At the r2SCAN+rVV10 level, ZrPt3 (P63/mmc, no. 194) shows a total magnetic moment per atom of 0.00 μ_B/atom.
At the HSE06+D3 level, SnGeTe2 (R3m, no. 160) shows a formation energy per atom of -0.18 eV atom⁻¹.
At the r2SCAN with the gap of HSE06, with independent particles level, Ga3Al7Se15 (Cm, no. 8) (gap: HSE06, wavelength: 193, period: 100, width: 30, height: 150) shows a thin-film refractive index (n) at λ = 193 nm of 2.17 and an Im(ñ) of the film at 193 nm of 1.30.
At the DFT (r2SCAN) level, Hf3Co (Cmcm, no. 63) shows a root-mean-square band velocity at EF of 1.89 10⁵ m/s, an unscreened plasma frequency along a of 2.50 eV, a plasma frequency ωp along b of 1.57 eV and a c-axis plasma frequency of 2.30 eV.
At the PBEsol with the gap of HSE06, with independent particles level, TlSbO2 (Pbcm) (gap: HSE06, wavelength: 248, period: 100, width: 30, height: 150) shows a thin-film refractive index (n) at λ = 248 nm of 2.57 and an Im(ñ) of the film at 248 nm of 1.88.
At the r2SCAN+rVV10 level, TiRuP(11-21) (P-62m, no. 189) shows a surface formation energy of 2.03 J m-2.
At the DFT (r2SCAN) level, BeGaB3O7 (P63mc, no. 186) shows a formation energy per atom of -2.46 eV atom⁻¹.
At the r2SCAN+rVV10 level, CdAs2(1 1 0) (I4122, no. 98) shows a surface formation energy of 0.74 J m-2.
According to DFT (r2SCAN), CuSc2InS4 (R3m, no. 160) has a cell volume per atom of 20.5 Å³/atom.
At the DFT (r2SCAN) level, Y2CS(10-10) (P63/mmc, no. 194) shows a surface formation energy of 1.13 J m-2.
According to r2SCAN+U, Hg3WO4 (C2/c, no. 15) has a cell volume per atom of 18.0 Å³/atom.
At the DFT (r2SCAN) level, the (111) surface of Tl2Sb2O(PO4)2 (P-1) shows a surface formation energy of 0.14 J m-2.
According to r2SCAN+U, Cu4Co3GaO8 (R-3m, no. 166) has a calculated Eg of 1.59 eV.
According to DFT (r2SCAN), Rb3AgAu3 (Cmcm, no. 63) (wavelength: 1064, thickness: 10) has a lowest plasma energy Ep over electric-field directions of 2.01 eV, a second-largest principal plasma energy ħω_p as a fraction of the largest of 0.62, a power reflection coefficient at 1064 nm of 55 %, a LSPR quality factor −ε′/ε″ (λ = 1064 nm) of 0.86, a lightness in CIE L*a*b* colour space of 65 and a redness (a*) of 6.
According to r2SCAN+rVV10, Na2CuAsS4 (Pc, no. 7) has a rigidity modulus of 13 GPa and a Young's modulus of elasticity of 33 GPa.
At the r2SCAN+rVV10 level, wurtzite AlN shows a rigidity modulus of 132 GPa and a Young's modulus of elasticity of 328 GPa. As measured, AlN (P63mc) has a shear modulus of 126 GPa (ceramic, hot-pressed) and a Young's modulus of 330 GPa (commercial ceramic).
According to hybrid DFT (HSE06), CdGa2GeN4 (Pmn21, no. 31) has a calculated Eg of 2.67 eV.
At the DFT (r2SCAN) level, Ca3SbO(1 0 0) (Pm-3m, no. 221) shows a surface formation energy of 0.25 J m-2.
At the r2SCAN+rVV10 level, YS2 (P21/c, no. 14) shows a cell volume per atom of 20.0 Å³/atom.
At the r2SCAN+U level, MnFeO2 (P-4m2, no. 115) shows a maximum on-site magnetic moment of 4.03 μ_B, a magnetization of 0.23 T and a ferromagnetic stabilization energy relative to the lowest competing magnetic order of -155 meV per magnetic atom.
According to DFT (r2SCAN), NaCl-type MnN(1 1 0) has a surface formation energy of 1.43 J m-2.
At the AMSET without the carriers' screening of phonons (r2SCAN's bands fitted to HSE06's, with spin-orbit coupling) level, CaSb2Te4 (R-3m, no. 166) (temperature: 600, bands: hse06, carriers: holes, doping: 19) shows a p-type Seebeck coefficient S (10¹⁹ cm⁻³, 600 K, AMSET) of 281 μV K⁻¹, a p-type PF_max (AMSET, 600 K) of 4.1 μW/(cm K²), a maximum p-type power factor along the best axis at 600 K from AMSET of 5.6 μW/(cm K²), a best-to-worst-axis S²σ ratio at 600 K from AMSET, at the hole concentration that maximises the best-axis S²σ of 5.2 and a dimensionless figure of merit at 600 K, optimized over hole concentration, for an assumed phonon thermal conductivity of 0.21.
According to DFT (r2SCAN), RbIrNbO6(0 1 0) (Cm, no. 8) has a surface formation energy of 0.93 J m-2.
At the DFT (r2SCAN) level, Mg2PdO4 (Cmmm, no. 65) shows a cell volume per atom of 10.8 Å³/atom.
At the DFT (r2SCAN) level, wulfenite (PbMoO4) shows a mass density of 6.79 g cm⁻³, a decomposition energy (negative if stable) of -87 meV/atom and a cohesion energy of 5.28 eV atom⁻¹. In experiments on it, the density is 6.95 g/cm³ (tetragonal 4/m, single crystal).
According to r2SCAN+rVV10, Cs2AuH2I(1 1 0) (P4/mmm, no. 123) has a surface formation energy of 0.19 J m-2.
At the r2SCAN+rVV10 level, ZnSnAs2(1 0 2) (P-42c, no. 112) (remark: may be polar) shows a surface formation energy of 0.86 J m-2.
At the r2SCAN+rVV10 level, Ca2AuO3 (C2/m, no. 12) shows a formation energy per atom of -2.18 eV atom⁻¹.
According to HSE06, of the electrons alone, at long wavelengths, triclinic BiTaO4 has a birefringence Δn of 0.104 and a refractive index n of 2.260.
According to r2SCAN+U with independent particles and HSE06's gap, NbMoO4 (P-421m, no. 113) (gap: HSE06, wavelength: 633, thickness: 200) has a variation of the optical absorption onset with polarisation of 0.01 eV, an optical absorption coefficient α at 633 nm of 9.32 per μm, a maximum theoretical power conversion efficiency (PCE) of a solar absorber layer 200 nm thick of 27.0 % and a high-frequency dielectric constant ε∞ in the independent-particle approximation of 6.61.
According to DFT (r2SCAN), Ca3YMg2C6P4 (P3m1, no. 156) has a bulk modulus of 85 GPa.
According to DFT (r2SCAN), RbFeN2 (Fd-3m, no. 227) has a cell volume per atom of 15.5 Å³/atom.